Calculated properties

| Formula | Symmetry | Case | Theory | Remark | Result | experiment |
|---|---|---|---|---|---|---|
| C$_2$H$_5$N$_{11}$O$_2$ | P$\bar{1}$ | under 4.5 GPa pressure | LDA | doubtful | hole conductivity effective mass (directional harmonic mean) 8.327 m_e | - |
| dry ice (carbon dioxide) | - | under 2 GPa pressure | LDA | doubtful | hole conductivity effective mass (directional harmonic mean) 4.029 m_e | - |
| Hf$_2$PtS$_2$Se$_4$ | Cm | uniaxial [001] strain of +2% | LAK | doubtful | hole conductivity effective mass (directional harmonic mean) 0.453 m_e | - |
| 4H-silicon carbide | - | applied [1$\bar{1}$00]–[0001] shear of +3.6% | GFN1-xTB (tight binding) | - | hole conductivity effective mass (directional harmonic mean) 0.992 m_e; E$_{strain}$ 5.205 meV per atom; τ$_{shear}$ 4.093 GPa | unstrained SiC (4H, P63mc): hole mass 1 m_e (300 K) |
| Sc$_2$TaNbO$_8$ | P2 | - | PBEsol | doubtful | hole conductivity effective mass (directional harmonic mean) 2.521 m_e | - |
| boron phosphide | P6$_3$/mmc | (0001) in-plane biaxial strain of +1.5% | LDA | - | hole conductivity effective mass (directional harmonic mean) 0.336 m_e | - |
| Tl$_4$HClBr$_2$ | P2/m | - | LDA | - | hole conductivity effective mass (directional harmonic mean) 0.378 m_e | - |
| BaCuTeF | P4/nmm | - | r2SCAN+D3(BJ) | - | hole conductivity effective mass (directional harmonic mean) 0.562 m_e | - |